Computed values

C12H8Hg2I4N6 in P-1, (11-1) surface, ending in I (out of HgNI) over Hg (out of HgNI), I, H (out of CH3), CH2 (out of CH3) and 2 C, from the bulk band edges; DFT-HSE06; electron affinity: 4.43 eV
SrCoF5(1 0 0) in C2/c, no. 15, top layer F, then F and SrCoF, from the bulk band edges; r2SCAN+U; electron affinity: 6.33 eV
SnRuTe(1 0 0) in P21/c, no. 14, top layer Sn, then Ru, from the bulk band edges; DFT-HSE06; electron affinity: 3.87 eV
TaVO5(0 0 1) in P4/n, no. 85, top layer O (out of 5 O), then Ta, 4 O (out of 5 O) and 2 V, from the bulk band edges; DFT-HSE06; electron affinity: 6.73 eV